Crystal & Space group & Case & Theory & Remark & Result \\
\hline
Mg at the Σ9 (221)[1$\bar{1}$0] symmetric tilt grain boundary in fcc Rh & - & substituting for Rh, 4.62 solute atoms per nm² & r²SCAN & - & minimum Mg–Rh separation 2.68 Å; min. Mg-Mg interatomic distance, d$_{min}$ 2.69 Å; Bader partial charge on the Mg solute 1.59 e; expansion normal to the boundary relative to the clean boundary 0.04 Å \\
α-cristobalite SiO$_{2}$(101) surface with 4.9 single silanol groups per nm² & - & band of the Si-O stretch of OH bonded to Hf and Si (mixed with the bend of OH bonded to Si; motion of the slab's own bonds; 2 modes per cell) at the reacting site after the step O-HfCl3* + H2 → O-HfHCl2* + HCl (earlier: HfCl4 binds at O-H and loses Cl as HCl), 1.6 nm² cell & r²SCAN+rVV10 & such values missed their lab check in r2SCAN+rVV10; the product may have lower forms; less sure, as it couples to atoms that were held & harmonic frequency ω of the band's lowest-frequency mode 849 1/cm; maximum harmonic wavenumber among the band's modes 868 1/cm; harmonic vibrational frequency for an electric field normal to the surface 864 1/cm; harmonic IR band position for light polarized parallel to the surface 850 1/cm \\
hydroxylated β-Ga$_{2}$O$_{3}$(010) with a terminal-OH coverage of 5.8 per nm² and a bridging-OH coverage of 5.8 per nm² & - & reaction O-H* + SnCl4 → O-SnCl3* + HCl (first ligand exchange), 1.37 nm² cell & r²SCAN+rVV10 & this method missed its lab check on barriers & barrier height referenced to the adsorbed state 1.31 eV; transition-state energy relative to the separated reactants -0.59 eV; ΔE‡_rev (adsorbed products) 0.09 eV \\
corundum (aluminium oxide) & - & Si–vacancy defect pair (Si$_{Al}$–V$_{Al}$), charge +1, C3 symmetry, atom: the defect's Si, with 6 O as neighbours & RPBE at r²SCAN's lattice & the ground state's spin is unsure & Einstein wavenumber ν̃_E in the stiffest direction with the remaining atoms held fixed 438 1/cm \\
the gas-phase ligand exchange NbI5 + SiH2Cl2 → NbHI4 + SiHCl2I & - & - & ωB97X-D3(BJ) & - & Δ$_{r}$S(298 K, 1 bar) 15.8 J/(mol K); zero-point energy correction to the reaction enthalpy 0.0 kJ mol⁻¹ \\
amorphous mixed oxide of indium, gallium and zinc in the atomic proportions 1:2:1 & - & O atom (bonded to 2 Ga and 1 Zn; 3.06 Å from the defect) at interstitial H (charge -1; as H on metal; nearest metals Ga at 1.5 Å, Ga at 2.6 Å, Ga at 2.8 Å, Ga at 3.4 Å and Zn at 3.4 Å) & HSE06 on r²SCAN geometries & such values missed their lab check; a learned potential made the glass; usually not the lowest form at this charge; includes a lasting rearrangement of the glass & ¹⁷O quadrupole coupling constant (C_Q) 4.72 MHz \\
elementary step SiCl$_{4}$* → SiCl$_{3}$* + Cl* on NiSi(111) (Ni/Si termination) precovered with 6.9 Cl nm⁻² & - & 1.16 nm² cell & rev-vdW-DF2 & this method missed its lab check on clean surfaces' barriers; the saddle has no imaginary mode on a rigid slab; the saddle is mainly another motion than the bond's breaking & forward barrier E$_{a}$,fwd, referenced to the adsorbed reactant 2.06 eV; transition-state energy relative to the gas-phase reactant 1.69 eV; change in apparent activation energy relative to the clean surface, both measured from the gas phase 1.58 eV \\
uncovered (111) face of aluminum & - & band of the twist of CH2 bonded to C and Ru (mixed with the rock of CH2 bonded to C and Ru; the higher in wavenumber of 2 such; one mode per cell) at the reacting site after the step Ru(dmbd)(CO)3 → Ru(dmbd)(CO)2* + CO* (dmbd = 2,3-dimethylbutadiene), 1.1 nm² cell & rev-vdW-DF2 & not checked against measurements; the product may have lower forms & out-of-plane IR intensity per cell 0.0 km/mol \\
wurtzite aluminum nitride & - & Cr on the Al site (Cr$_{Al}$), neutral, 3 unpaired electrons, 1e20 defects/cm³ & r²SCAN + T-matrix and Boltzmann transport & this method missed its lab check; leaves out scattering by the defect's spin or reorientation & mode-averaged phonon scattering rate at 2 THz due solely to defect-induced mass disorder 0.11 ns⁻¹; mode-averaged phonon scattering rate at 3 THz due solely to defect-induced mass disorder 0.63 ns⁻¹; mode-averaged phonon scattering rate at 4 THz due solely to defect-induced mass disorder 2.6 ns⁻¹; mode-averaged phonon scattering rate at 6 THz due solely to defect-induced mass disorder 35 ns⁻¹; mode-averaged phonon scattering rate at 8 THz due solely to defect-induced mass disorder 49 ns⁻¹; mode-averaged phonon scattering rate at 12 THz due solely to defect-induced mass disorder 37 ns⁻¹ \\
Langmuir–Hinshelwood step IrCl3* + B* → IrCl2* + BCl* on the (111) surface of Ir precovered with 21.3 B per nm² & - & supercell area of 1.03 nm² & RPBE//rev-vdW-DF2 & the saddle has no imaginary mode on a rigid slab; the surface itself rearranges; the layer rearranges into a higher form than its reference, and a lower one may exist; the search may have missed a lower arrangement of the layer; the barrier may be too low, as DFT didn't follow the whole path; the clean surface's value is doubtful; the top lies below the separated reactants or products & change in apparent activation energy relative to the clean surface, both measured from the gas phase -1.39 eV \\
sulfur adatom on silver (111) & - & - & GGA-PBEsol & the same calculation in r2SCAN+rVV10 missed its lab check on barriers & activation energy for adatom hopping along the easiest direction 0.207 eV \\
bare RuO$_{2}$(110) surface & - & ordered monolayer of the alcohol C8H18O (R-OH → RO* + H*, R = octyl, H* on a surface anion), 2.55 molecules per nm², 1 per cell & rev-vdW-DF2 & this kind of calculation missed its lab check; r2SCAN+rVV10's magnetism here may be an artefact; such tilts were far too large; without spin, though the layer may be magnetic & chain tilt angle from the surface normal 63 ° \\
the reaction Ru(acac)2(CO)2* → Ru(acac)(CO)2* + acac* on Al-terminated RuAl(100) precovered with 1.9 acac per nm² & - & 1.61 nm² cell, acac: acetylacetonate & harmonic transition-state theory on r²SCAN+rVV10//rev-vdW-DF2 & the same calculation in rev-vdW-DF2 missed its lab check on clean surfaces' barriers; an adsorbed state may be short-lived; the barrier may be far too high, as the path may not begin at the reactant's lowest pose; may be too fast, as any rise to the separated fragments isn't counted & decadic logarithm of the forward rate coefficient in s⁻¹ at 200 °C -0.3; decadic logarithm of the forward rate coefficient in s⁻¹ at 300 °C 2.2; decadic logarithm of the forward rate coefficient in s⁻¹ at 400 °C 3.9 \\
substitutional Si on the C site near the SiO$_{2}$/4H-SiC(1$\bar{1}$00) interface & - & 0.7 Å into the 4H-SiC from interface 1, at a site bonded to 4 Si & HISS & one site in one model; includes a wider rearrangement of the stack; the same calculation in HSE06 missed its lab check & Hubbard U of the defect level, U_eff, with q = +3 as the middle charge state 0.09 eV; Hubbard U of the defect level, U_eff, with q = +2 as the middle charge state 1.01 eV \\
the first intermediate in the aqueous oxidation of the Si-Si bond of Si(SiH3)3-SiH3 (a cluster model of silicon) by H2O2 with HF & - & 3 further explicit waters, etchant at 1 mol/L, its parts already together, multistep oxidation; at this point: with the bond whole & ωB97M-V/SMD//B3LYP-D4 & - & Wiberg bond index (WBI) for the Si-Si bond to the departing group 0.76; IAO partial charge of the central Si -0.28 e; IAO partial charge of the leaving silicon atom 0.75 e \\
clean InN(000$\bar{1}$)-(2×2) with In adatoms & - & reaction HCl(g) → Cl* + H* (dissociative adsorption; Cl goes to the In adatom and H to the N rest atom) at an adatom and the nearest rest atom (bare In and bare N), 1.30 nm² cell & r²SCAN+rVV10 & - & bond distance of the new Cl-In bond in the product state 2.34 Å; bond distance of the new H-N bond in the product state 1.02 Å \\
carbon & Fd$\bar{3}$m, cubic & substitutional I dopant (I$_{C}$), charge +2, 1 unpaired electron & r²SCAN & - & off-center displacement of I 0.16 Å \\
homogeneous gas-phase protolytic reaction between MoBr$_{4}$ and N$_{2}$H$_{4}$ producing Mo(NH$_{2}$NH)Br$_{3}$ and HBr & - & - & ωB97M-V//ωB97X-D3(BJ) & - & Eckart tunnelling factor κ at 100 °C for the highest TS 1; Eckart tunnelling factor κ at 200 °C for the highest TS 1; Eckart tunnelling factor κ at 300 °C for the highest TS 1; Eckart tunnelling factor κ at 400 °C for the highest TS 1 \\
tantalum metal & Im$\bar{3}$m, cubic & In_Ta at the 71° mixed 1/2⟨111⟩ dislocation, Burgers vector 1/2⟨111⟩, line along ⟨111⟩, glide plane (110), one defect per 8.5 Å of line & RPBE on PBEsol geometries & the same calculation in r2SCAN missed its lab check & binding energy to the dislocation (positive = attractive) 0.15 eV \\
wurtzite zinc(II) oxide & P6$_{3}$mc, hexagonal & Mo on the Zn site (Mo$_{Zn}$), charge +2, 2 unpaired electrons, no free-carrier scattering, 1e20 defects/cm³ & r²SCAN + T-matrix and Boltzmann transport & this method missed its lab check on dopants that give free carriers; leaves out scattering by the defect's spin or reorientation; rough, as an atom is too loosely held to be harmonic; its structure depends on the supercell's size & mode-averaged phonon scattering rate at 1.5 THz due solely to defect-induced mass disorder 0.26 ns⁻¹; mode-averaged phonon scattering rate at 2 THz due solely to defect-induced mass disorder 1.2 ns⁻¹; mode-averaged phonon scattering rate at 3 THz due solely to defect-induced mass disorder 11 ns⁻¹; mode-averaged phonon scattering rate at 4 THz due solely to defect-induced mass disorder 9.2 ns⁻¹ \\
amorphous mixed oxide of indium, gallium and zinc in the atomic proportions 3:2:1 & - & O atom (bonded to 1 In and 2 Ga; 3.37 Å from the defect) at an O vacancy (charge 0; the missing O was bonded to 2 In, 1 Ga and 1 Zn; nearest metals Zn at 1.5 Å, Ga at 1.7 Å, In at 2.2 Å, In at 2.7 Å and In at 3.2 Å) & r²SCAN & such values missed their lab check; a learned potential made the glass & ¹⁷O quadrupole coupling constant (C_Q) 5.93 MHz; η$_{Q}$ 0.63 \\
reaction [Cr(C$_{4}$H$_{4}$O$_{6}$)(H$_{2}$O)$_{4}$]⁺ ⇌ [Cr(C$_{4}$H$_{3}$O$_{6}$)(H$_{2}$O)$_{3}$] + H$_{2}$O + H⁺ in aqueous solution & - & ligand, in any protonation state: L-tartrate & ωB97M-V/SMD//B3LYP-D4 with no outer waters and a literature proton hydration energy & this method missed its lab check; the method's mean absolute error on like measurements is 4.1 log units & acid ionization constant (pK_a) at 25 °C -3.9; ΔG°_rxn(25 °C) -22.0 kJ mol⁻¹ \\
N$_{2}$H$_{4}$ adsorbed on a Ru(0001) slab already carrying 1.9 chd per nm² & - & 1.59 nm² cell, chd: 1,3-cyclohexadiene & rev-vdW-DF2 & - & Bader net charge Q$_{ads}$ 0.13 e; adsorption-induced work function change -0.21 eV; maximum harmonic vibrational wavenumber of the adsorbate 3340 1/cm \\
SiC & P63mc & C vacancy at the Si core of the basal 90° Shockley partial, 4H polytype, Burgers vector 1/3⟨1-100⟩, line along ⟨11-20⟩, glide plane (0001), core structure: glide set, with the single-period reconstruction, one defect per 12.3 Å of line & r²SCAN & - & distance of the lowest-energy site from the dislocation core centre, charge state 0 2.0 Å; percentage excess in Voronoi volume, in the pristine core, at its preferred site in charge state 0 -0.3 % \\
thermal-mode ALD of NiAl, step 1 Ni(CO)$_{4}$, step 2 AlI$_{3}$, step 3 H$_{2}$, on the Al-terminated NiAl(100) growth surface & - & doses: 10 Pa for 2 s then 100 Pa for 10 s then 100 Pa for 10 s, with 5 s purges & a mean-field microkinetic model on rev-vdW-DF2 (worse than guessing on published processes) & this model missed its lab check; growth from the precursor alone may be false; the model has no sink for the precursor's carbon, so any that stays limits growth; saturation is unsure, as dense layers rebuild the surface; unlimited, CVD-like growth from an endless supply of gas, off the film's composition, with solid C favoured; not yet steady & net growth per cycle of aluminum at a deposition temperature of 200 °C 0.00 atoms/nm²; net growth per cycle of nickel at a deposition temperature of 200 °C 36 atoms/nm²; net growth per cycle of aluminum at a deposition temperature of 300 °C 0.075 atoms/nm²; net growth per cycle of nickel at a deposition temperature of 300 °C 510 atoms/nm² \\
amorphous gallium-zinc oxide (1:2 Ga:Zn) & - & O atom (neighbours Zn at 1.93 Å (which has 4 O), Zn at 2.01 Å (4 O), Zn at 2.03 Å (4 O), Zn at 2.27 Å (4 O)), defect-free, quenched sample 1, 1 eV broadening, energy scale calibrated to ZnO's measured peak & r²SCAN with a full core hole & not checked against measurements; a learned potential made the glass & O K-edge absorption cross section at the 1st of 2 peaks 1.06 Mb; cross section at the 2nd of 2 maxima in the O K-edge NEXAFS 0.88 Mb \\
a-HfO$_{2}$ with OH coverage of 6.7 nm⁻² & - & Al atom (bonded to C and 2 Cl, and to 2 O of the surface) of intact adsorbed AlMeCl2, coverage 0.84 per nm² & r²SCAN on r²SCAN+rVV10 geometries & one small patch, and a learned potential made the glass; partly dissociated, with a bond stretched by over 18% & Al Bader charge (ground state) 2.40 e; net Bader charge of the core-ionized aluminum atom, core-hole charge included 2.59 e; adsorbate Bader electron gain in the core-hole state (overstates charge transfer) 0.26 \\
amorphous mixed oxide of indium, gallium and zinc in the atomic proportions 2:3:1 & - & In atom (bonded to 5 O; 3.96 Å from the defect) at an O vacancy holding one H (charge +1; as H on metal; the missing O was bonded to 3 In and 1 Ga; nearest metals In at 2.3 Å, In at 2.4 Å, Ga at 2.4 Å, In at 2.5 Å and Ga at 2.8 Å) & HSE06 on r²SCAN geometries & such values missed their lab check, which had only other elements; a learned potential made the glass & ¹¹⁵In NMR quadrupolar coupling parameter C_Q 200 MHz \\
amorphous Ga-Zn oxide (Ga:Zn = 2:1) & - & Ga atom (neighbours O at 1.90, 1.98, 2.00 and 2.04 Å; H at 1.57 Å; nearest metal Ga at 2.89 Å; 1.57 Å from the defect) at interstitial H (charge -1; as H on metal; nearest metals Ga at 1.6 Å, Ga at 2.5 Å, Ga at 2.9 Å, Ga at 3.0 Å and Ga at 3.2 Å) & LAK ΔSCF on r²SCAN geometries & not checked against measurements; a learned potential made the glass; usually not the lowest form at this charge; without the cell's charged background, about 0.2 eV higher per unit of positive charge & Ga 2p BE shift vs. mean Ga BE of the defect-free film -0.19 eV \\
adjacent Nb_Mo–P_S complex in free-standing monolayer 2H-MoS$_{2}$ & - & - & HSE & such sites, shapes and spins missed their lab check & d(Nb–P) to the nearest neighbour at q = +1 2.43 Å; net Bader charge of Nb in the +1 charge state 1.68 e; d(P–Mo) to the nearest neighbour at q = +1 2.35 Å; net Bader charge of P in the +1 charge state -0.44 e; d(Nb–S) to the nearest neighbour at q = 0 2.42 Å; net Bader charge of Nb in the 0 charge state 1.67 e \\
a-InGaZnO$_{4}$ (cooling rate 3 K/ps) & - & O atom (bonded to 1 In and 2 Ga; 3.35 Å from the defect) at an O vacancy (charge +2; the missing O was bonded to 1 In, 1 Ga and 1 Zn; nearest metals In at 2.1 Å, Ga at 2.4 Å, Zn at 2.7 Å, Ga at 3.6 Å and Ga at 3.7 Å) & HSE06 on r²SCAN geometries & such values missed their lab check; a learned potential made the glass; includes a lasting rearrangement of the glass & ¹⁷O quadrupole coupling constant (C_Q) 4.81 MHz \\
the second intermediate in the aqueous cleavage of the Si-Ge bond of Si(GeH3)(OH)2-GeH3 (a cluster model of SiGe) by F⁻ & - & 2 further explicit waters, etchant at 1 mol/L, associative path; at this point: with the bond broken and a new group on the center & B3LYP-D4/C-PCM & - & r(Si–Ge_leaving) 4.127 Å; Si-F bond length (entering group) 1.629 Å; angle between the newly bound group and the leaving group at the reaction center 148 ° \\